Task: estimate the HSE06@PBE result for rhombohedral KO3I(11-20) (film 12.3 angstroms in thickness).
Answer: electron affinity χ 2.59 eV